Computed values

Calculations on Ge<sub>3</sub>Nb<sub>5</sub>(101) (space group I4/mcm) (terminated by a half-occupied layer of Ge, with Nb beneath) with r²SCAN yield an outer atoms move out from slab middle (Ge) of -0.21 Å.
With r2SCAN+rVV10 with HSE06 band edges, we obtain for the point defect As<sub>Se</sub> in cristobalite-like germanium diselenide (space group I-42d) a zero phonon line (hole capture at charge -1) of 1.25 eV, a relaxation energy (hole capture at charge -1) of 0.23 eV, a mean phonon energy (hole capture at charge -1) of 29 meV, a lower bound on the Huang Rhys factor (hole capture at charge -1) of 8.0, a classical barrier to nonradiative capture (hole capture at charge -1) of 1.11 eV and an emission peak if radiative (hole capture at charge -1) of 1.02 eV.
With r2SCAN with HSE06 band edges, we obtain for the point defect Va<sub>F</sub> in CFN<sub>2</sub>Y (space group P2<sub>1</sub>/m) (chemical potentials set by the host's decomposition products) a formation energy with Fermi level in mid gap of 0.17 eV.
Calculations on Au<sub>3</sub>Sc(010) (space group Pmmn) (terminated by a half-occupied layer of ScAu, with 2 Au beneath) with r²SCAN yield an outer atoms move out from slab middle (Sc) of -0.28 Å and an outer atoms move out from slab middle (Au) of -0.12 Å.
With r²SCAN, we obtain for the (10-11) facet of calcium monophosphide (CaP) (space group P-62m) (terminated by a half-occupied layer of Ca, with CaP beneath, from the bulk band edges) an electron affinity of 2.13 eV.
With r2SCAN with HSE06 band edges, we obtain for Zn vacancy in MgZnO2 (space group P3m1) (in the growth that favours it most) (remark: further charges may be stable) a formation energy with Fermi level in mid gap of 3.63 eV.
Calculations on the Al<sub>Si</sub>–Mg<sub>Si</sub> pair in alpha-quartz silica (space group P3<sub>2</sub>21) with r²SCAN (remark: Al_Si–Mg_Si(-3) may not be converged) yield a binding energy (positive if they attract) (Al_Si(-1) + Mg_Si(-2) → Al_Si–Mg_Si(-3)) of -2.17 eV.
With r²SCAN, we obtain for the (010) surface of Ba3SrRu2O9 (space group C2/c) (ending in half a plane of Ba2Sr2 over O) an outer atoms move out from slab middle (Sr) of -0.04 Å and an outer atoms move out from slab middle (Ba) of -0.42 Å.
Calculations on monoclinic CdO<sub>6</sub>Sr<sub>2</sub>W(001) (terminated by a half-occupied layer of Sr, with O beneath, from the bulk band edges) with r²SCAN yield an electron affinity of 0.57 eV.
With r²SCAN, we obtain for a random alloy of RuSi0.733Hf0.267 (space group Pm-3m) a volume of 13.5 Å³/atom.
With r2SCAN+rVV10, we obtain for Bi<sub>2</sub>GeTe<sub>4</sub>(0001) (space group R-3m) (Te-terminated, with Bi beneath) a cleavage energy of 19.0 meV/Å² and a tensile surface stress averaged over directions of 0.2 N/m.
Calculations on the point defect Li<sub>i</sub> in alpha-PbO2-type magnesium fluoride (optimal growth conditions for forming the defect) with r2SCAN with HSE06 band edges yield a formation energy with Fermi level at valence band top (charge +1) of -6.50 eV and a formation energy with Fermi level at valence band top (charge 0) of 2.91 eV.
Calculations on the point defect In<sub>P</sub> in wurtzite indium phosphide (optimal growth conditions for forming the defect) with r2SCAN+rVV10 with HSE06 band edges yield a formation energy with Fermi level at valence band top (charge -2) of 4.47 eV.
Calculations on a self-trapped electron in Ag3NbS4 (space group P-43m) with r2SCAN+rVV10 (remark: no self-trapped carrier was found) yield a trapping energy of 0.00 eV.
With r2SCAN+rVV10, we obtain for FNPd(101) (space group P-1) (F-terminated, with Pd beneath) an outer atoms move out from slab middle (F) of -0.34 Å.
Calculations on the (001) facet of cesium sulfamate (CsNH<sub>2</sub>SO<sub>3</sub>) (space group P2<sub>1</sub>/c) (terminated by a half-occupied layer of H, with HO beneath) with r²SCAN yield a filled surface states above valence top of 0.16 eV and a tensile surface stress averaged over directions of 0.2 N/m.